Calculated properties

| formula | case | method | remark | q_Bader(molecule) [e] | molecular bond length d [angstrom] | Δr_max of the host atoms [angstrom] | glass deformation energy E_def [eV] |
|---|---|---|---|---|---|---|---|
| glassy GeSe2 | one N2 molecule, at rest in the lowest-energy site of one cell, centered 1.89 Å from the nearest atom of the pristine glass, shortest contact N–Se 3.34 Å | r2SCAN+rVV10 | a learned potential made the glass; counted from a lower form of the glass | -0.04 | 1.113 | 1.98 | 0.02 |